With DFT-PBEsol, we obtain for rhombohedral Mo3Co3Al2 [R32] (8 GPa) a volume per atom of 13 Å³/atom.

Calculations on tetragonal LaTiRh2Zn [I-4m2] with SevenNet-l3i5 (machine-learned potential) yield a VRH shear modulus G of 19.40 GPa, an isotropic Young's modulus in the Voigt–Reuss–Hill (VRH) scheme of 55.35 GPa, a C11 of 146.8 GPa, a C12 of 112.4 GPa, a C13 of 114.5 GPa and a C33 of 154.7 GPa.

Calculations on monoclinic Cu2ZnSiS4 (copper zinc silicon sulfide) [Pc] ((001)-plane biaxial strain: +1.5%) with DFT-PBEsol yield a lowest optical phonon frequency at Γ (imaginary shown as negative) of 69.93 cm⁻¹, an average high-frequency dielectric constant of 7.799 and an orientationally averaged refractive index in the long-wavelength limit of 2.793.

Calculations on tetragonal Hf2GeN4 [I-42d] (uniaxially strained by +1.2% along [001]) with DFT (LDA) yield a strain energy of 1.369 meV atom⁻¹ and a tension-positive uniaxial stress of 3.069 GPa.

With r²SCAN+D4, we obtain for trigonal Ba2SeH2 [P-3m1] (4 GPa) a volume per atom of 25 Å³/atom.

With DFT-r2SCAN, we obtain for rhombohedral BaIrF6 (barium hexafluoroiridate(IV)) [R-3m] (+1.5% biaxial strain parallel to (11-20), zero out-of-plane strain) (remark: doubtful: the cells may be in different spin or electronic states, so their differences needn't come from the stated change; without LO-TO splitting) a top zone-centre optical mode of 616 cm⁻¹.

Calculations on Sn2PbSi [I-42d] (-2% uniaxial strain along [110]) with DFT-HSE06 yield a volume per atom of 32 Å³/atom.

Calculations on NbWRuNi [P-1] with DFT-PBEsol yield a volume per atom of 14 Å³/atom.

With DFT-HSE06, we obtain for trigonal Ta2Ti3C2N3 [P3m1] (lattice fixed to that of Ta2Mo3C2N3) an average DOS within approximately ±0.2 eV of the Fermi level of 0.322 states/eV per atom, an electron spin polarization in an energy window around E_F of 49.25 % and a maximum local spin moment of 0.612 μ_B.

Calculations on triclinic CdAgScTe3 [P1] with DFT-PBEsol yield a mass per unit volume of 5.401 g/cm^3, a mean nearest-neighbor separation of 2.757 angstrom and an average distance from Cd to its 4 nearest neighbors of 2.817 angstrom.

With OFR2, we obtain for tetragonal WMoPt4 [P4/mmm] (uniaxially strained by +1.6% along [001]) (remark: doubtful) a strain energy of 3.508 meV atom⁻¹.

Calculations on Hf5Hg [P4/mmm] with MS2 yield a volume per atom of 21 Å³/atom.